DFT results

## TaSn3S6Se2 [Pm, No. 6]
r2SCAN+rVV10 results
volume: 23.5 Å³/atom